First-principles data

With r2SCAN meta-GGA, we obtain for W3Be4B4 (space group Immm) an enthalpy of formation of -0.10 eV atom⁻¹.

With r2SCAN meta-GGA, we obtain for Hf2NbO6 (space group P6_3/mmc) an enthalpy of formation of -3.22 eV atom⁻¹.

With r2SCAN+U+rVV10, we obtain for O2PbTi (space group P2/m) an enthalpy of formation of -2.42 eV atom⁻¹.

Calculations on ordered Sn0.75Ge0.25Te (space group I4/mmm) with r2SCAN+rVV10 yield an enthalpy of formation of -0.04 eV atom⁻¹.

Calculations on SmAgUO5 (space group Pbca) with r2SCAN meta-GGA yield an enthalpy of formation of -2.88 eV atom⁻¹.

With r2SCAN meta-GGA, we obtain for K4LiN3Sn2 (space group P1) an enthalpy of formation of -0.23 eV atom⁻¹.

With r2SCAN+rVV10, we obtain for IrMo3Te5 (space group P-1) (no spin) an enthalpy of formation of -0.27 eV atom⁻¹.

With r2SCAN meta-GGA, we obtain for Cu5Zr3 (space group Fmm2) an enthalpy of formation of -0.11 eV atom⁻¹.

Calculations on AlInNbTe5 (space group P-1) with r2SCAN+rVV10 yield an enthalpy of formation of -0.45 eV atom⁻¹.

With r2SCAN+rVV10, we obtain for BBi (space group P-1) an enthalpy of formation of 0.12 eV atom⁻¹.

With r2SCAN meta-GGA, we obtain for Cd3Be2O5 (space group Pm) an enthalpy of formation of -1.90 eV atom⁻¹.

Calculations on HNb5Si3 (space group I4/mcm) with r2SCAN meta-GGA yield an enthalpy of formation of -0.70 eV atom⁻¹.

With r2SCAN meta-GGA, we obtain for 1T-S2Zr an enthalpy of formation of -1.80 eV atom⁻¹. Experimentally, S2Zr (P-3m1) has a formation enthalpy of -135.3 kcal/mol (298 K).

Calculations on Fe4Mo3O15 (space group P3) with r2SCAN+U yield an enthalpy of formation of -1.71 eV atom⁻¹.

With r2SCAN meta-GGA, we obtain for Ga7B3 (space group C2/m) an enthalpy of formation of 0.13 eV atom⁻¹.

With r2SCAN meta-GGA, we obtain for Co3Ni4 (space group I4/mmm) an enthalpy of formation of -0.01 eV atom⁻¹.

Calculations on CdGaBiSe (space group P3m1) with r2SCAN+D4 yield an enthalpy of formation of -0.35 eV atom⁻¹.

With r2SCAN+rVV10, we obtain for Te4VZr (space group P-1) an enthalpy of formation of -0.65 eV atom⁻¹.

With HSE06 hybrid DFT, we obtain for Lu2NiGeF2 (space group P3m1) an enthalpy of formation of -2.03 eV atom⁻¹.

With r2SCAN+rVV10, we obtain for Au2MoPd2Te5 (space group P-1) an enthalpy of formation of -0.23 eV atom⁻¹.

With HSE06+D3, we obtain for CuPSn (space group R3m) an enthalpy of formation of -0.04 eV atom⁻¹.

Calculations on Cd5K (space group P6/mmm) (no spin) with r2SCAN meta-GGA yield an enthalpy of formation of -0.09 eV atom⁻¹.

Calculations on Se5SnWZn (space group P-1) with r2SCAN+rVV10 yield an enthalpy of formation of -0.56 eV atom⁻¹.

With r2SCAN+U+rVV10, we obtain for Bi2FeO6Pd (space group P1) an enthalpy of formation of -1.26 eV atom⁻¹.

With r2SCAN meta-GGA, we obtain for O6Ru2Si (space group R-3) an enthalpy of formation of -1.50 eV atom⁻¹.

With r2SCAN+rVV10, we obtain for AlInO3 (space group R3c) an enthalpy of formation of -2.59 eV atom⁻¹.

With r2SCAN+U, we obtain for Lu2NiO5 (space group C2/m) an enthalpy of formation of -2.76 eV atom⁻¹.

With r2SCAN meta-GGA, we obtain for Si3Ti (space group Cmcm) an enthalpy of formation of -0.34 eV atom⁻¹.

Calculations on GeIr2O6 (space group P4_2/mnm) with r2SCAN meta-GGA yield an enthalpy of formation of -1.19 eV atom⁻¹.

With r2SCAN+rVV10, we obtain for La2Mo2Te5 (space group P4/mmm) an enthalpy of formation of -0.92 eV atom⁻¹.

Calculations on GeIn2Te4 (space group P-3) with r2SCAN+rVV10 yield an enthalpy of formation of -0.31 eV atom⁻¹.

With r2SCAN+U, we obtain for ordered CoI0.5Br1.5 (space group C2) an enthalpy of formation of -0.59 eV atom⁻¹.